Compound	Method	Intra-adsorbate Co–Cl bond length [Å]
adsorbed Co(C$_2$H$_4$)Cl on Co(0001)	rev-vdW-DF2	2.20